ordered AgAl0.5Ga0.5Te2 (I-4), neutral Vac_Al center, 32-atom simulation cell, with respect to the elemental phases by LDA (remark: doubtful: it includes the strain energy of another functional's geometry) => formation energy E_f 2.92 eV